Task: estimate the HSE06@PBE result for Be$_{2}$SiGeAs$_{4}$ (I-4).
Answer: computed bandgap energy 1.13 eV